Calculated properties

* gaseous AlCl2(NH2)⁻, doublet, anion of: amidodichloroaluminium: ωB97X-D3(BJ) minimum Al–Cl distance between central atom and ligand 2.215 Å, max. central atom-ligand distance d(Al-Cl) 2.225 Å, Al–N distance 1.831 Å, Cl–Al–Cl valence angle 108 deg, Cl-Al-N bond angle (min.) 105 deg, largest chlorine–aluminum–nitrogen bond angle 111 deg
* gaseous AlCl3(thf)⁺, doublet, cation of: trichloro(tetrahydrofuran)aluminium: ωB97X-D3(BJ) minimum Al–Cl distance between central atom and ligand 2.044 Å, max. central atom-ligand distance d(Al-Cl) 2.176 Å, Al–O distance 1.802 Å, min ∠Cl-Al-Cl 75 deg, largest Cl–Al–Cl bond angle 125 deg, Cl-Al-O bond angle (min.) 108 deg
* gaseous AlCl3(C2H4)⁺, doublet, in loosely held pieces, cation of: trichloro(ethylene)aluminium: ωB97X-D3(BJ) (remark: DFT may falsely share the charge between the ion's pieces) shortest Al–Cl distance 2.028 Å, shortest Al–C distance 3.631 Å
* AlCl3 (C2/m): rev-vdW-DF2 minimum Al-Cl distance 2.336 Å, minimum Cl-Cl distance 3.161 Å